First-principles data

r2SCAN gives the Sc-Zr-Cu compound Sc3ZrCu4 (space group P4/mmm) a V_zz(Zr) of 1.67 ×10²¹ V/m², a (V_xx − V_yy)/V_zz at the Zr site of 0.00, an abs(C_Q) for Zr of 7.11 MHz and a frequency of the uppermost Zr NQR line of 2.13 MHz.

r2SCAN predicts that DyRuAsO (space group P4/nmm) has a V_zz(Ru) of 4.90 ×10²¹ V/m², a (V_xx − V_yy)/V_zz at the Ru site of 0.00, an abs(C_Q) for Ru of 54.5 MHz, a frequency of the uppermost Ru NQR line of 16.3 MHz, a V_zz(As) of -6.52 ×10²¹ V/m² and a (V_xx − V_yy)/V_zz at the As site of 0.00.

r2SCAN+U+rVV10 predicts that francium iron chloride (Fr2Fe2Cl7) (space group Cm) has a V_zz(Fr) of -11.0 ×10²¹ V/m² and a (V_xx − V_yy)/V_zz at the Fr site of 0.53.

r2SCAN predicts that barium beryllium thorium nitride (BaBeTh2N4) (space group Cmcm) has a V_zz(Ba) of 9.59 ×10²¹ V/m², a (V_xx − V_yy)/V_zz at the Ba site of 0.85, an abs(C_Q) for Ba of 54.7 MHz, a frequency of the uppermost Ba NQR line of 30.5 MHz, a V_zz(Be) of -0.95 ×10²¹ V/m² and a (V_xx − V_yy)/V_zz at the Be site of 0.22.

r2SCAN+U+rVV10 gives V2OF7 (space group Pc) a V_zz(O) of 1.59 ×10²¹ V/m², a (V_xx − V_yy)/V_zz at the O site of 0.51, an abs(C_Q) for O of 0.986 MHz and a frequency of the uppermost O NQR line of 0.283 MHz.

r2SCAN+U+rVV10 predicts that potassium manganese iron chloride (KMnFeCl6) (space group P312) has a V_zz(K) of -0.89 ×10²¹ V/m², a (V_xx − V_yy)/V_zz at the K site of 0.00, an abs(C_Q) for K of 1.30 MHz, a frequency of the uppermost K NQR line of 0.649 MHz, a V_zz(Mn) of 0.58 ×10²¹ V/m² and a (V_xx − V_yy)/V_zz at the Mn site of 0.00.

r2SCAN+rVV10 predicts that Sc3SeI4Br3 (space group P3m1) has a V_zz(Sc) of -0.155 ×10²¹ V/m², a (V_xx − V_yy)/V_zz at the Sc site of 0.33, an abs(C_Q) for Sc of 0.824 MHz, a frequency of the uppermost Sc NQR line of 0.175 MHz, a V_zz(Se) of -0.52 ×10²¹ V/m² and a (V_xx − V_yy)/V_zz at the Se site of 0.00.

r2SCAN+rVV10 gives calcium cadmium tin bromide (Ca2CdSnBr8) (space group P2/m) a V_zz(Ca) of -0.62 ×10²¹ V/m², a (V_xx − V_yy)/V_zz at the Ca site of 0.75, an abs(C_Q) for Ca of 0.616 MHz, a frequency of the uppermost Ca NQR line of 0.124 MHz, a V_zz(Cd) of 2.45 ×10²¹ V/m² and a (V_xx − V_yy)/V_zz at the Cd site of 0.35.

r2SCAN gives strontium calcium silicide (Sr2Ca3Si7) (space group P-62m) a V_zz(Sr) of -2.85 ×10²¹ V/m², a (V_xx − V_yy)/V_zz at the Sr site of 0.00, an abs(C_Q) for Sr of 21.0 MHz, a frequency of the uppermost Sr NQR line of 3.50 MHz, a V_zz(Ca) of -0.45 ×10²¹ V/m² and a (V_xx − V_yy)/V_zz at the Ca site of 0.70.

r2SCAN gives the Ba-Pd-Zn compound BaPd2Zn (space group Pmmn) a V_zz(Ba) of -11.2 ×10²¹ V/m², a (V_xx − V_yy)/V_zz at the Ba site of 0.60, an abs(C_Q) for Ba of 63.8 MHz, a frequency of the uppermost Ba NQR line of 33.8 MHz, a V_zz(Pd) of 9.17 ×10²¹ V/m² and a (V_xx − V_yy)/V_zz at the Pd site of 0.10.

r2SCAN gives Ba2Zn4InGa3 (space group P-4m2) a V_zz(Ba) of 3.87 ×10²¹ V/m², a (V_xx − V_yy)/V_zz at the Ba site of 0.17, an abs(C_Q) for Ba of 22.1 MHz, a frequency of the uppermost Ba NQR line of 11.1 MHz, a V_zz(In) of -10.3 ×10²¹ V/m² and a (V_xx − V_yy)/V_zz at the In site of 0.00.

r2SCAN predicts that calcium platinum silicide (Ca2Pt2Si) (space group C2/c) has a V_zz(Ca) of 3.86 ×10²¹ V/m², a (V_xx − V_yy)/V_zz at the Ca site of 0.80, an abs(C_Q) for Ca of 3.81 MHz, a frequency of the uppermost Ca NQR line of 0.761 MHz, a V_zz(Si) of -2.04 ×10²¹ V/m² and a (V_xx − V_yy)/V_zz at the Si site of 0.27.

r2SCAN predicts that the La-Ru-Rh-Ir compound La8RuRh2Ir (space group P2/m) has a V_zz(Ru) of 3.10 ×10²¹ V/m², a (V_xx − V_yy)/V_zz at the Ru site of 0.25, an abs(C_Q) for Ru of 34.5 MHz, a frequency of the uppermost Ru NQR line of 10.2 MHz, a V_zz(Rh) of 4.65 ×10²¹ V/m² and a (V_xx − V_yy)/V_zz at the Rh site of 0.65.

r2SCAN predicts that barium tetrafluorostannate (space group Amm2) has a V_zz(Ba) of 2.66 ×10²¹ V/m², a (V_xx − V_yy)/V_zz at the Ba site of 0.88, an abs(C_Q) for Ba of 15.2 MHz, a frequency of the uppermost Ba NQR line of 8.51 MHz, a V_zz(Sn) of -9.38 ×10²¹ V/m² and a (V_xx − V_yy)/V_zz at the Sn site of 0.12.

r2SCAN+rVV10 gives K6IBr5 (space group C2/m) a V_zz(I) of -0.38 ×10²¹ V/m², a (V_xx − V_yy)/V_zz at the I site of 0.01, an abs(C_Q) for I of 6.38 MHz and a frequency of the uppermost I NQR line of 1.91 MHz.

r2SCAN predicts that Ba5Rh3 (space group P63/mcm) has a V_zz(Rh) of -3.39 ×10²¹ V/m² and a (V_xx − V_yy)/V_zz at the Rh site of 0.12.

r2SCAN gives the Sc-Ir-Pt-Sn compound Sc2IrPt3Sn4 (space group P-4m2) a V_zz(Sc) of 1.03 ×10²¹ V/m², a (V_xx − V_yy)/V_zz at the Sc site of 0.29, an abs(C_Q) for Sc of 5.50 MHz and a frequency of the uppermost Sc NQR line of 1.17 MHz.

r2SCAN+U predicts that bismuth nickel platinum oxide (BiNiPtO6) (space group P42nm) has a V_zz(Bi) of 18.5 ×10²¹ V/m², a (V_xx − V_yy)/V_zz at the Bi site of 0.06, an abs(C_Q) for Bi of 189 MHz, a frequency of the uppermost Bi NQR line of 31.4 MHz, a V_zz(Ni) of -0.94 ×10²¹ V/m² and a (V_xx − V_yy)/V_zz at the Ni site of 0.77.

r2SCAN gives niobium nickel antimonide (NbNiSb) (space group Pnma) a V_zz(Nb) of -1.67 ×10²¹ V/m², a (V_xx − V_yy)/V_zz at the Nb site of 0.35, an abs(C_Q) for Nb of 12.9 MHz, a frequency of the uppermost Nb NQR line of 2.13 MHz, a V_zz(Ni) of 1.45 ×10²¹ V/m² and a (V_xx − V_yy)/V_zz at the Ni site of 0.52.

r2SCAN predicts that the Sc-Ga-Sn compound Sc2Ga2Sn (space group P4/mbm) has a V_zz(Sc) of -2.89 ×10²¹ V/m², a (V_xx − V_yy)/V_zz at the Sc site of 0.93, an abs(C_Q) for Sc of 15.4 MHz, a frequency of the uppermost Sc NQR line of 2.99 MHz, a V_zz(Ga) of -6.84 ×10²¹ V/m² and a (V_xx − V_yy)/V_zz at the Ga site of 0.79.

r2SCAN gives Cu2AuPSe4 (space group I-42m) a V_zz(Cu) of -1.13 ×10²¹ V/m², a (V_xx − V_yy)/V_zz at the Cu site of 0.00, an abs(C_Q) for Cu of 6.03 MHz, a frequency of the uppermost Cu NQR line of 3.01 MHz, a V_zz(P) of 0.112 ×10²¹ V/m² and a (V_xx − V_yy)/V_zz at the P site of 0.00.

r2SCAN predicts that antiperovskite Ti3TlC has a V_zz(C) of 0.02 ×10²¹ V/m².

r2SCAN predicts that copper zinc sulfide (CuZnS2) (space group R3m) has a V_zz(Cu) of -3.07 ×10²¹ V/m², a (V_xx − V_yy)/V_zz at the Cu site of 0.00, an abs(C_Q) for Cu of 16.3 MHz, a frequency of the uppermost Cu NQR line of 8.17 MHz, a V_zz(Zn) of 0.82 ×10²¹ V/m² and a (V_xx − V_yy)/V_zz at the Zn site of 0.00.

r2SCAN predicts that ScTiCoRh (space group P4mm) has a V_zz(Rh) of -1.03 ×10²¹ V/m² and a (V_xx − V_yy)/V_zz at the Rh site of 0.00.